First-principles data

Compound	Symmetry	Theory	Band gap by r2SCANh [eV]	Excess of the least direct gap over the band gap by r2SCANh [eV]
CaMn2Sb2	P-3m1	r2SCANh	0.95	0.95
orthorhombic Li₄FeSb₂	No. 28	r2SCANh	1.12	0.05